Simulation summary

Formula & Space group & System & Method & Remark & Result \\
\hline
Hf₃Se & Cmcm, #63 & niobium substitutional on hafnium (15-fold site), 1 of 18 replaced & optB88-vdW & doubtful: it includes the strain energy of another functional's geometry & energy of substitution 0.79 eV \\
Zr5Ge2Sb & Fmmm & - & r²SCAN & - & DOS within ~0.4 eV of EF 0.829 states/eV per atom \\
Sc₃ZnGa₃Ge₂ & P6̄2m, #189 & (101̄0)-oriented surface, 17.6 Å thick & r²SCAN & - & E_surf 1.03 J/m2 \\
Sc₅Si₃ & P6₃/mcm, #193 & yttrium substitutional on scandium (15-fold site), 1 of 30 replaced & optB88-vdW & doubtful: it includes the strain energy of another functional's geometry & energy of substitution 0.14 eV \\